Within r2SCAN molecular dynamics, a recoiling O atom in InGaZnO4 (layered, Ga/Zn-ordered structure, axes b < a < c, bonded to 3 In and 1 Zn, 182-atom cell at 0 K, kicked along [0.54 -0.85 1], 38° from pointing at a bonded neighbour, on a line that passes 0.7 Å from the O atom 4.7 Å ahead, one trajectory after a recoil of 18.8 eV) (remark: may be off, as a trajectory didn't conserve energy well) is found to have a displacement of the primary knock-on atom from its lattice site at 2.99 fs of 0.44 Å, a displacement of the primary knock-on atom from its lattice site at 3.74 fs of 0.55 Å, a displacement of the primary knock-on atom from its lattice site at 6.04 fs of 0.85 Å, a displacement of the primary knock-on atom from its lattice site at 8.54 fs of 1.13 Å, a displacement of the primary knock-on atom from its lattice site at 12.49 fs of 1.49 Å and a displacement of the primary knock-on atom from its lattice site at 18.91 fs of 2.02 Å.
A recoiling Te atom in antimony telluride (tetradymite structure, 6 bonded Sb neighbours, 140-atom simulation cell, 0 K, lattice from r2SCAN+rVV10, PKA velocity along [0.09 0.91 -1 -0.23], misaligned 41° from the nearest bond direction, straight-line closest approach 0.9 Å to the Te atom 4.3 Å downstream, single MD trajectory after a 17.2 eV recoil) was studied in r2SCAN molecular dynamics, where its displacement of the primary knock-on atom from its lattice site at 80.01 fs equals 2.85 Å, its displacement of the primary knock-on atom from its lattice site at 119.78 fs equals 3.28 Å, its displacement of the primary knock-on atom from its lattice site at 180.48 fs equals 3.53 Å, its displacement of the primary knock-on atom from its lattice site at 262.98 fs equals 4.27 Å, its displacement of the primary knock-on atom from its lattice site at 397.98 fs equals 4.00 Å and its displacement of the primary knock-on atom from its lattice site at 592.98 fs equals 3.71 Å.
Within r2SCAN molecular dynamics, a recoiling Sb atom in gallium antimonide in No. 216 (one simulation of a primary knock-on atom with 4 bonds to gallium, 0 K cell of 144 atoms, launched with 11.9 eV roughly 3° off [111] and 68° from head-on toward a bonded neighbor, launch line passing 2.3 Å from the gallium atom 4.5 Å ahead) is found to have a displacement of the primary knock-on atom from its lattice site at 7.8 fs of 0.34 Å, a displacement of the primary knock-on atom from its lattice site at 10.44 fs of 0.45 Å, a displacement of the primary knock-on atom from its lattice site at 15.8 fs of 0.67 Å, a displacement of the primary knock-on atom from its lattice site at 24.12 fs of 1.01 Å, a displacement of the primary knock-on atom from its lattice site at 35.7 fs of 1.45 Å and a displacement of the primary knock-on atom from its lattice site at 51.2 fs of 2.01 Å.
A recoiling Se atom in tungsten diselenide (2H stacking, CN = 3 (W), 150-atom cell, 0 K, cell parameters from r2SCAN+rVV10, launched in the [-1 0.04 0.96 0.42] direction, 4° off the nearest bond, miss distance 0.2 Å from the W atom 2.5 Å in front, one MD trajectory, 35.7 eV PKA) was studied in r2SCAN molecular dynamics, where its displacement of the primary knock-on atom from its lattice site at 6.09 fs equals 0.56 Å, its displacement of the primary knock-on atom from its lattice site at 8.71 fs equals 0.78 Å, its displacement of the primary knock-on atom from its lattice site at 13.78 fs equals 1.08 Å, its displacement of the primary knock-on atom from its lattice site at 20.2 fs equals 1.09 Å, its displacement of the primary knock-on atom from its lattice site at 27.22 fs equals 0.85 Å and its displacement of the primary knock-on atom from its lattice site at 42.18 fs equals 0.32 Å.
A recoiling B atom in boron nitride (hexagonal BN structure, atom with 3 N neighbours, 192 atoms at 0 K, lattice from r2SCAN+rVV10, recoil direction [1 -0.49 -0.51 -0.02] (31° from a bond), passing 0.1 Å from the B atom 2.5 Å along the path, one run with a 67.5 eV recoil) was studied in r2SCAN molecular dynamics, where its displacement of the primary knock-on atom from its lattice site at 22.55 fs equals 1.88 Å, its displacement of the primary knock-on atom from its lattice site at 33.96 fs equals 1.75 Å, its displacement of the primary knock-on atom from its lattice site at 50.72 fs equals 1.06 Å, its displacement of the primary knock-on atom from its lattice site at 76.82 fs equals 1.07 Å, its displacement of the primary knock-on atom from its lattice site at 115.81 fs equals 1.20 Å and its displacement of the primary knock-on atom from its lattice site at 171.32 fs equals 1.24 Å.
A recoiling P atom in gallium phosphide in No. 216 (14.3 eV PKA bonded to 4 Ga, 144-atom supercell, 0 K, recoil along [0.75 0.4 1], 54° from the direction to a bonded neighbor, impact parameter 1.3 Å relative to the P atom 3.6 Å ahead, single trajectory) was studied in r2SCAN molecular dynamics, where its displacement of the primary knock-on atom from its lattice site at 3.59 fs equals 0.34 Å, its displacement of the primary knock-on atom from its lattice site at 6.04 fs equals 0.56 Å, its displacement of the primary knock-on atom from its lattice site at 8.59 fs equals 0.78 Å, its displacement of the primary knock-on atom from its lattice site at 12.6 fs equals 1.12 Å, its displacement of the primary knock-on atom from its lattice site at 18.29 fs equals 1.56 Å and its displacement of the primary knock-on atom from its lattice site at 26.01 fs equals 2.10 Å.
Within r2SCAN molecular dynamics, a recoiling Al atom in aluminum fluoride (176-atom α-AlF3 supercell at 0 K, 6-fold F-coordinated recoil atom, v ∥ [0.3 0.7 -1 0.59], 9° to the nearest bond, b = 0.3 Å for the F atom 1.8 Å ahead, one trajectory, T_recoil = 67.5 eV) is found to have a displacement of the primary knock-on atom from its lattice site at 406.86 fs of 0.14 Å and a displacement of the primary knock-on atom from its lattice site at 609.67 fs of 0.20 Å.